Calculations on ScPt₃(110)/CuCrO₂(011̄2) with r2SCAN+rVV10 (remark: this method failed a lab check: work of separation) yield an ideal work of separation of 1.91 J m-2.
Calculations on the Sr(111)/Ti-ended Ti₂AlC(0001) interface with r2SCAN+rVV10 yield an ideal work of separation of 2.03 J m-2, an adhesion work (no more than twice the surface energy of the metal) of 0.859 J m-2, a Young's contact angle of 0 degrees and a metal–substrate distance of 3.05 Å.
Calculations on R-3 CaSnO3(10-14) on F-43m AlAs(110) with r2SCAN+rVV10 yield an ideal work of separation of 1.80 J m-2, a closest atomic contact across the interface of 1.78 Å and an interface dipole Δ of -0.794 eV.
With r2SCAN+rVV10, we obtain for I4/mmm Nd2O2Te(101) on Cmcm CaSO4(001), fit 3 an ideal work of separation of 0.467 J m-2, a closest atomic contact across the interface of 2.20 Å and an interface dipole Δ of -0.833 eV.
Calculations on SrCO₃(100)/Ge₂ON₂(110), fit 2 with r2SCAN+rVV10 yield an ideal work of separation of 0.886 J m-2, a closest atomic contact across the interface of 1.86 Å and an interface dipole Δ of -0.960 eV.
With r2SCAN+rVV10, we obtain for Ca(111)/rhombohedral InSe(0001) (remark: this method failed a lab check: work of separation) an ideal work of separation of 2.03 J m-2.
With r2SCAN+rVV10, we obtain for In₂Ge₂O₇(110)/Se(101̄0), fit 2 an ideal work of separation of 0.337 J m-2, a closest atomic contact across the interface of 2.65 Å and an interface dipole Δ of 0.835 eV.
Calculations on Im-3m Ta(100) on Fm-3m Cs2PbCl6(100) with r2SCAN+rVV10 (remark: this method failed a lab check: work of separation) yield an ideal work of separation of 0.775 J m-2.
Calculations on Fm-3m TiN(100) on Cmc21 BaMgF4(010) with r2SCAN+rVV10 (remark: this method failed a lab check: work of separation) yield an ideal work of separation of 0.706 J m-2.
With r2SCAN+rVV10, we obtain for La₂Hf₂O₇(110)/NbFeSb(110) an ideal work of separation of 1.10 J m-2, a closest atomic contact across the interface of 1.98 Å and an interface dipole Δ of -1.22 eV.
With r2SCAN+rVV10, we obtain for Pm-3m CsPbF3(110) on I-42d CuInS2(101) an ideal work of separation of 0.584 J m-2, a closest atomic contact across the interface of 2.09 Å and an interface dipole Δ of -1.50 eV.
Calculations on R-3m NaHoS2(10-14) on Fm-3m BaO(100) with r2SCAN+rVV10 yield an ideal work of separation of 1.17 J m-2, a closest atomic contact across the interface of 2.21 Å and an interface dipole Δ of 3.00 eV.
Calculations on cubic CdSe(110)/Si₂CN₄(100) with r2SCAN+rVV10 yield an ideal work of separation of 0.511 J m-2, a closest atomic contact across the interface of 2.21 Å and an interface dipole Δ of 0.203 eV.
Calculations on SiO₂(101) [P4₁2₁2]/Cr₂O₃(0001) with r2SCAN+rVV10 yield an ideal work of separation of 1.81 J m-2, a closest atomic contact across the interface of 1.61 Å and an interface dipole Δ of 3.31 eV.
With r2SCAN+rVV10, we obtain for ZrS₂(0001)/BaO₂(001) an ideal work of separation of 0.373 J m-2, a closest atomic contact across the interface of 2.89 Å and an interface dipole Δ of 0.815 eV.
Calculations on Ia-3 La2O3(110) on P4mm BaTiO3(110) with r2SCAN+rVV10 yield an ideal work of separation of 1.62 J m-2, a closest atomic contact across the interface of 1.90 Å and an interface dipole Δ of -2.03 eV.
With r2SCAN+rVV10, we obtain for PbS(111)/GaAs(111)A, fit 4 an ideal work of separation of 0.558 J m-2, a closest atomic contact across the interface of 2.37 Å and an interface dipole Δ of -0.894 eV.
Calculations on P6222 NbGe2(10-10) on Fm-3m Au(111), fit 2 with r2SCAN+rVV10 yield an ideal work of separation of 2.31 J m-2, a closest atomic contact across the interface of 2.53 Å and a ΔΦ (NbGe₂ relative to Au) of -1.39 eV.
Calculations on OsAl₂(101)/monoclinic Ga₂O₃(100) with r2SCAN+rVV10 yield an ideal work of separation of 1.94 J m-2, a closest atomic contact across the interface of 1.78 Å and an interface dipole Δ of -0.0337 eV.
With r2SCAN+rVV10, we obtain for Nb₃Si₂(100)/BaWO₄(112) (remark: this method failed a lab check: work of separation) an ideal work of separation of 1.54 J m-2.
Calculations on Ta₂C(0001)/Li₃Sb(111) with r2SCAN+rVV10 (remark: this method failed a lab check: work of separation) yield an ideal work of separation of 1.66 J m-2.
Calculations on Ag₃Sn(001)/Cs(100) with r2SCAN+rVV10 yield an ideal work of separation of 0.940 J m-2, a closest atomic contact across the interface of 3.39 Å and a ΔΦ (Ag₃Sn relative to Cs) of 2.36 eV.
Calculations on ZnAs(010)/Ba₃V₂O₈(011̄2) with r2SCAN+rVV10 yield an ideal work of separation of 0.765 J m-2, a closest atomic contact across the interface of 1.93 Å and an interface dipole Δ of 0.852 eV.
Calculations on Rb₂PtCl₆(111)/Ba₃As₂O₈(0001) with r2SCAN+rVV10 yield an ideal work of separation of 0.336 J m-2, a closest atomic contact across the interface of 3.03 Å and an interface dipole Δ of 0.429 eV.
With r2SCAN+rVV10, we obtain for Rb₂P₃(001)/TeO₂(101) an ideal work of separation of 0.391 J m-2, a closest atomic contact across the interface of 2.69 Å and an interface dipole Δ of -2.01 eV.
With r2SCAN+rVV10, we obtain for Pm-3m TmTl(111) on P63/mmc Ru(0001) an ideal work of separation of 3.13 J m-2, a closest atomic contact across the interface of 2.67 Å and a ΔΦ (TmTl relative to Ru) of -2.01 eV.
With r2SCAN+rVV10, we obtain for NbIr(101)/RuB₂(001) an ideal work of separation of 5.23 J m-2, a closest atomic contact across the interface of 2.66 Å and a ΔΦ (NbIr relative to RuB₂) of 0.725 eV.
With r2SCAN+rVV10, we obtain for I4/mmm In(101) on C2/m Al2O3(100) (remark: this method failed a lab check: work of separation) an ideal work of separation of 0.357 J m-2.
Calculations on Pt(100)/BaTe₂(112), fit 2 with r2SCAN+rVV10 (remark: this method failed a lab check: work of separation) yield an ideal work of separation of 2.17 J m-2.
With r2SCAN+rVV10, we obtain for Sr₂NI(0001)/CuInSe₂(101) an ideal work of separation of 0.351 J m-2, a closest atomic contact across the interface of 2.90 Å and an interface dipole Δ of -0.383 eV.
With r2SCAN+rVV10, we obtain for SnTe(110)/BaSiN₂(010) an ideal work of separation of 0.504 J m-2, a closest atomic contact across the interface of 3.63 Å and an interface dipole Δ of 2.13 eV.
Calculations on CdTe(110)/tetragonal PbTiO₃(100) with r2SCAN+rVV10 yield an ideal work of separation of 0.411 J m-2, a closest atomic contact across the interface of 2.24 Å and an interface dipole Δ of 0.668 eV.